First-principles data

1. bare m-HfO₂(1̄11) surface with HBr added (0.8 per nm²), recoil ejection of Br from the surface, kick along the outward normal to the Br atom, which has 3 Br-Hf bonds to the surface and is outermost, 1.31 nm² cell at 0 K, one trajectory after a recoil of 5.594 eV: r2SCAN molecular dynamics instantaneous Ek of Br in the surface-normal direction at 14.8 fs 5.07 eV, instantaneous Ek of Br in the surface-normal direction at 29.8 fs 4.31 eV, instantaneous Ek of Br in the surface-normal direction at 44.8 fs 3.71 eV, instantaneous Ek of Br in the surface-normal direction at 62.8 fs 3.18 eV, instantaneous Ek of Br in the surface-normal direction at 80.8 fs 2.80 eV
2. bromine-modified germanium (100) (starting surface: clean, p(2×2) asymmetric dimers, amount added: 6.3 atoms/nm²), recoil ejection of Br from the surface, kick along the outward normal to the Br atom, which has 1 Br-Ge bond to the surface and is outermost, 1.28 nm² cell at 0 K, one trajectory after a recoil of 3.941 eV: r2SCAN molecular dynamics instantaneous Ek of Br in the surface-normal direction at 17.28 fs 3.19 eV, instantaneous Ek of Br in the surface-normal direction at 38.39 fs 2.12 eV, instantaneous Ek of Br in the surface-normal direction at 64.73 fs 1.26 eV, instantaneous Ek of Br in the surface-normal direction at 98.61 fs 0.74 eV, instantaneous Ek of Br in the surface-normal direction at 134.61 fs 0.54 eV